First-principles data

* Ba2BO3Br (P-3m1): DFT-r2SCAN atomic volume 21.0 Å3/atom
* InF$_3$ (indium fluoride) (R$\bar{3}$c): DFT-PBEsol (remark: doubtful) unit-cell edge length a 5.407 Å, unit-cell parameter c 14.44 Å; vs observed: a = 5.419, c = 14.43 Å (VF3 type)
* YAlO$_3$ (yttrium orthoaluminate) (Pnma), -1.6% (001) biaxial strain: HISS calculated E$_g$^dir 8.106 eV
* Y3ZrTi2N6 (C2/m): vdW-DF3-opt1 near-Fermi-level density of states (DOS, window half-width ≈ 0.4 eV) 0.315 states/eV per atom, formation energy referenced to the R$\bar{3}$m phases of YTiN$_2$ and YZrN$_2$ 14.75 meV atom⁻¹
* NaKHgTe (F$\bar{4}$3m): DFT-PBEsol electron band mass 0.27 m_0
* ordered Hf$_{0.5}$Zr$_{0.5}$RuAs (P$\bar{4}$m2): SCAN+rVV10 atomic volume 18.2 Å3/atom
* Ca$_2$AuCuP$_2$ (P$\bar{6}$m2), +1% (10$\bar{1}$0) biaxial strain: DFT-HSE06 atomic volume 20.1 Å3/atom
* ZrO$_2$ (zirconia) (P4$_2$/nmc): HSE12 calculated E$_g$^dir 6.323 eV; vs observed: ZrO2 (tetragonal, P42/nmc): smallest direct gap = 5.87 eV (film, nanostructure, 5 nm layers in Al2O3 nanolaminate, Al2O3 absorption subtracted, optical transmission and reflection)
* PtCoO$_2$ delafossite, (0001)-plane biaxial strain: +2.4%, cell clamped out of plane: DFT-r2SCAN minimum optical phonon frequency ω$_{min}$ at the Γ point (imaginary modes negative) 160.9 cm⁻¹
* InB3N4 (Cm): DFT (LDA) (remark: doubtful) directionally averaged hole effective mass (harmonic mean) 0.924 m_0
* PtLi$_2$Cu$_4$ (I4/mmm): r²SCAN+SOC near-Fermi-level density of states (DOS, window half-width ≈ 0.2 eV) 0.262 states/eV per atom
* ordered Zr$_{0.5}$Ti$_{0.5}$PdSi$_2$ (P4mm): DFT-r2SCAN calculated VBM–CBM gap 0.00 eV
* PbSnS$_2$ (C2/m): DFT-HSE06 calculated E$_g$^dir 0.199 eV
* Ga$_3$BP$_4$ (P$\bar{4}$m2), (001)-plane biaxial strain: +2.25%, cell clamped out of plane: DFT-r2SCAN strain energy E$_s$ 12.47 meV atom⁻¹, average in-plane stress (tensile positive) 4.712 GPa
* ordered Sn$_{0.5}$Ge$_{0.5}$Si$_4$C (Cm): DFT-r2SCAN atomic volume 18.0 Å3/atom
* CdMg$_5$S$_5$Se (P3m1): DFT-PBEsol elastic stiffness c13 39.38 GPa, elastic stiffness c33 88.95 GPa, elastic stiffness c44 14.96 GPa, polycrystalline Poisson's ratio ν (Hill average) 0.360, isotropic aggregate V$_P$ 5.332 km s⁻¹, shear sound speed (polycrystalline) 2.491 km s⁻¹